Q: What does r2SCAN+D4 give for Y₃C (#71)?
A: The net magnetic moment is 0.00 μB per atom.

Task: estimate the r2SCAN+rVV10 result for Pr₂Pt₄Zn₃ (#64).
Answer: formation energy -0.90 eV per atom

Q: What does DFT (r2SCAN) give for the (001) surface of CaPd2Ge2 (I4/mmm)?
A: The surface energy is 1.07 J/m².

Task: estimate the DFT (r2SCAN) result for V₉Mo (#65) (remark: the magnetic order is undecided).
Answer: net magnetic moment 0.00 μB per atom

Q: What does DFT (r2SCAN) give for NiPtSi (#216)?
A: The formation energy is -0.62 eV per atom.

Q: What does HSEsol give for BiIn₃₁Te₃₂S₁₆ (#8)?
A: The theoretical band gap is 1.56 eV.

Task: estimate the an estimate of Ce³⁺'s light (r2SCAN+U ΔSCF and a learned potential's force constants) result for RbGdHgS₃ (#63).
Answer: estimated Stokes shift of Ce³⁺ 0.12 eV and estimated width of each of Ce³⁺'s two emission bands at 300 K 138 meV

Task: estimate the r2SCAN+D4 result for Sb₃AsTe₃ (#166).
Answer: density 6.35 g/cm³, energy above competing phases 23 meV/atom and states at Fermi level 0.04 per eV per atom

Task: estimate the DFT (r2SCAN) result for Mg7In8MoF40 (P-1) (remark: the magnetic order is undecided).
Answer: net magnetic moment 0.05 μB per atom

Q: What does r2SCAN, against HSE06's band edges give for the point defect As_S in ordered ZnSe₀.₈₇₅S₀.₁₂₅ (#216)?
A: The defect's acceptor level, above the valence-band top is 0.73 eV and the defect's deepest level, from the nearer band edge is 0.73 eV.

Q: What does DFT (r2SCAN) give for the neutral point defect V_O in Cu₂ScO₄ (#15)?
A: The change of the net moment by a vacancy is 0.00 μB.

Q: What does DFT (PBEsol) give for the (0001) face of V₅Ga₂C₃ (#166)?
A: The surface energy is 2.47 J/m².

Q: What does r2SCAN+rVV10 give for Sc3B4 (Immm)?
A: The volume is 11.9 Å³ per atom.

Task: estimate the DFT (r2SCAN) result for CuAl2-type iron distannide.
Answer: bulk modulus 81 GPa

Q: What does DFT (r2SCAN) give for the (110) surface of Ta11WSi24 (C2)?
A: The surface energy is 2.14 J/m².

Task: estimate the DFT (r2SCAN) result for the (20-21) surface of Li2CaPt3 (P6/mmm).
Answer: work function 3.41 eV

Q: What does the study of a defect in DD-RSH-CAM (with r2SCAN's lattice and size correction) give for the point defect Hᵢ in SrGa₂As₂ (#10)?
A: The defect's donor level by DD-RSH-CAM, below the conduction-band bottom is 0.54 eV, the defect's acceptor level by DD-RSH-CAM, above the valence-band top is 0.36 eV and the defect's deepest level by DD-RSH-CAM, from the nearer band edge is 0.36 eV.

Task: estimate the r2SCANh result for La₂ZnO₄ (#62).
Answer: theoretical least direct gap 4.13 eV, density 5.62 g/cm³ and energy above competing phases 40 meV/atom

Task: estimate the HSEsol result for Cu8In4Al4Te15S (P1).
Answer: volume 27.5 Å³ per atom

Q: What does the study of a defect (r2SCAN+rVV10, against HSE06's band edges) give for the point defect Nb_Cu in Cu₂InAlTe₄ (#82)?
A: The defect's formation energy in mid-gap, under the growth that favours it is 3.01 eV.

Task: estimate the DFT (r2SCAN) result for the (0 1 1) face of BaIr₂Si₂ (#14) (remark: on (011), next to Ir).
Answer: barrier to splitting gaseous CH4 in r2SCAN 0.568 eV, barrier to splitting adsorbed CH4 in r2SCAN 0.70 eV and transition-state energy for splitting CH4 in r2SCAN 0.57 eV

Task: estimate the DFT (r2SCAN) result for In₆IrO₁₂ (#148).
Answer: density 7.66 g/cm³, energy above competing phases 22 meV/atom and cohesive energy 4.52 eV/atom

Q: What does hybrid DFT (HSE06) give for Ni₇MnS₁₆ (#148)?
A: The theoretical band gap is 1.57 eV.

Q: What does DFT (r2SCAN) give for BaTb₂PdO₅ (#127)?
A: The formation energy is -2.98 eV per atom.

Q: What does r2SCAN+rVV10 give for SrCdGa₃ (#119)?
A: The formation energy is -0.44 eV per atom.

Task: estimate the DFT (r2SCAN) result for Ti₈ON₇ (#225).
Answer: shear modulus 186 GPa and Young's modulus 458 GPa

Task: estimate the the study of a defect (r2SCAN+rVV10, against HSE06's band edges) result for interstitial H in IrSb3 (Im-3).
Answer: defect's formation energy in mid-gap, under the growth that favours it 1.45 eV

Task: estimate the r2SCANh result for Ba₁₅MoP₄₈ (#1).
Answer: formation energy -0.76 eV per atom

Task: estimate the the study of a defect (r2SCAN, against HSE06's band edges, with one trapped carrier's self-interaction removed) result for the point defect V_Sc in cubic scandium sesquioxide.
Answer: defect's formation energy in mid-gap, under the growth that favours it 2.12 eV

Task: estimate the DFT (r2SCAN) result for SrNb₂O₆ (strontium metaniobate) (#62).
Answer: net magnetic moment 0.00 μB per atom

Q: What does r2SCAN+rVV10 give for the (011̄2) face of (CS₂)(S₁₂) (#166)?
A: The ionization potential is 6.11 eV.

Q: What does DFT (r2SCAN) give for V₂RuPt (#65)?
A: The shear modulus is 122 GPa and the Young's modulus is 314 GPa.